{"compound": "film of YF3(010) on CuGaSe2(110)", "method": "r2SCAN+rVV10", "work of separation [J/m²]": 0.325, "shortest distance across [Å]": 1.89, "interface dipole [eV]": -0.275}
{"compound": "P213 CoSi(100) on I4/mmm Sr2ZnN2(001)", "method": "r2SCAN+rVV10", "remark": "this method failed a lab check: work of separation", "work of separation [J/m²]": 1.27}
{"compound": "Fm-3m Th(111) on Fm-3m TaN(100), fit 2", "method": "r2SCAN+rVV10", "work of separation [J/m²]": 2.66, "shortest distance across [Å]": 2.48, "contact potential [eV]": 0.604}
{"compound": "I-43d Y2C3(110) on Cmcm BaPdS2(110)", "method": "r2SCAN+rVV10", "remark": "this method failed a lab check: work of separation", "work of separation [J/m²]": 2.24}
{"compound": "film of TeO3(01-12) on MgPdF6(01-12)", "method": "r2SCAN+rVV10", "work of separation [J/m²]": 2.24, "shortest distance across [Å]": 1.92, "interface dipole [eV]": 0.296}
{"compound": "film of hexagonal CdS(10-10) on SrZn2P2(0001)", "method": "r2SCAN+rVV10", "work of separation [J/m²]": 0.946, "shortest distance across [Å]": 2.33, "interface dipole [eV]": 0.633}
{"compound": "film of Zn3Mo2O9(001) on rhombohedral InSe(0001)", "method": "r2SCAN+rVV10", "work of separation [J/m²]": 0.322, "shortest distance across [Å]": 2.86, "interface dipole [eV]": 0.530}
{"compound": "film of RbHoO2(10-11) on CaO(100)", "method": "r2SCAN+rVV10", "work of separation [J/m²]": 0.434, "shortest distance across [Å]": 2.40, "interface dipole [eV]": -2.11}
{"compound": "film of Cu3TaSe4(110) on Si(110), lattice match 2", "method": "r2SCAN+rVV10", "work of separation [J/m²]": 1.08, "shortest distance across [Å]": 2.28, "interface dipole [eV]": -1.01}
{"compound": "film of Y2C3(100) on WC(10-10)", "method": "r2SCAN+rVV10", "work of separation [J/m²]": 2.83, "shortest distance across [Å]": 1.38, "contact potential [eV]": -2.54}
{"compound": "I41/amd WB(001) on P-31c Ti3O(10-10)", "method": "r2SCAN+rVV10", "work of separation [J/m²]": 4.15, "shortest distance across [Å]": 2.22, "contact potential [eV]": 1.49}
{"compound": "film of PtCoO2(0001) on PrSF(001)", "method": "r2SCAN+rVV10", "remark": "this method failed a lab check: work of separation", "work of separation [J/m²]": 2.92}
{"compound": "film of Hf(0001) on SrGa4O7(100)", "method": "r2SCAN+rVV10", "remark": "this method failed a lab check: work of separation", "work of separation [J/m²]": 3.58}
{"compound": "film of Au(100) on SrAl4O7(100)", "method": "r2SCAN+rVV10", "remark": "this method failed a lab check: work of separation", "work of separation [J/m²]": 0.645}
{"compound": "film of Er(0001) on bcc W(100), lattice match 4", "method": "r2SCAN+rVV10", "work of separation [J/m²]": 4.28, "shortest distance across [Å]": 2.89, "contact potential [eV]": -1.08}
{"compound": "Ag(001) deposited on Ti-terminated Ti2SC(0001)", "method": "r2SCAN+rVV10", "work of separation [J/m²]": 3.28, "work of adhesion (at most twice the metal's surface energy) [J/m²]": 2.59, "contact angle [degrees]": 0, "spacing [Å]": 2.31}
{"compound": "Fm-3m CaF2(111) on P63mc CdBr2(0001) [4H polytype]", "method": "r2SCAN+rVV10", "work of separation [J/m²]": 0.272, "shortest distance across [Å]": 3.29, "interface dipole [eV]": 0.300}
{"compound": "film of RbF(100) on SrTiO3(100)", "method": "r2SCAN+rVV10", "work of separation [J/m²]": 1.68, "shortest distance across [Å]": 2.09, "interface dipole [eV]": -2.44}
{"compound": "film of CdTe(100) on AgScSe2(10-10)", "method": "r2SCAN+rVV10", "work of separation [J/m²]": 0.782, "shortest distance across [Å]": 2.68, "interface dipole [eV]": 0.343}
{"compound": "Pmn21 Cu2MgSiS4(010) on Pnma Ca2Si(001)", "method": "r2SCAN+rVV10", "work of separation [J/m²]": 1.05, "shortest distance across [Å]": 2.18, "interface dipole [eV]": 1.59}
{"compound": "R-3m NaYS2(0001) on F-43m AlAs(111)A, fit 3", "method": "r2SCAN+rVV10", "work of separation [J/m²]": 0.832, "shortest distance across [Å]": 2.52, "interface dipole [eV]": -3.35}
{"compound": "film of Na(110) on MgPd(110)", "method": "r2SCAN+rVV10", "work of separation [J/m²]": 1.12, "shortest distance across [Å]": 2.80, "contact potential [eV]": -1.26}
{"compound": "film of SrSn(001) on NdCuS2(001)", "method": "r2SCAN+rVV10", "remark": "this method failed a lab check: work of separation", "work of separation [J/m²]": 1.05}
{"compound": "film of Bi2Se3O10(100) on Si(100)", "method": "r2SCAN+rVV10", "work of separation [J/m²]": 2.11, "shortest distance across [Å]": 1.63, "interface dipole [eV]": 0.755}
{"compound": "film of bcc W(110) on Sb2Te3(0001)", "method": "r2SCAN+rVV10", "remark": "this method failed a lab check: work of separation", "work of separation [J/m²]": 2.12}
{"compound": "film of MgBe2N2(0001) on ferroelectric orthorhombic HfO2(210)", "method": "r2SCAN+rVV10", "work of separation [J/m²]": 1.38, "shortest distance across [Å]": 1.59, "interface dipole [eV]": -0.909}
{"compound": "film of LiGa(111) on Zn2SiO4(21-31)", "method": "r2SCAN+rVV10", "remark": "this method failed a lab check: work of separation", "work of separation [J/m²]": 1.77}
{"compound": "film of BaNbO3(100) on TiAlN2(001) [rock salt (100)]", "method": "r2SCAN+rVV10", "work of separation [J/m²]": 3.97, "shortest distance across [Å]": 2.08, "contact potential [eV]": 0.941}
{"compound": "film of Nb3Ge(100) on GeAsSe(001)", "method": "r2SCAN+rVV10", "remark": "this method failed a lab check: work of separation", "work of separation [J/m²]": 2.77}
{"compound": "P21/c Pt5Se4(001) on Fm-3m Cu(111), fit 2", "method": "r2SCAN+rVV10", "work of separation [J/m²]": 1.99, "shortest distance across [Å]": 2.37, "contact potential [eV]": 0.488}
{"compound": "film of ZrC(100) on BaMg2Sb2(10-11)", "method": "r2SCAN+rVV10", "remark": "this method failed a lab check: work of separation", "work of separation [J/m²]": 0.771}
{"compound": "film of Ti3AlC2(0001) on Nb3B2(100)", "method": "r2SCAN+rVV10", "work of separation [J/m²]": 4.10, "shortest distance across [Å]": 2.17, "contact potential [eV]": 0.959}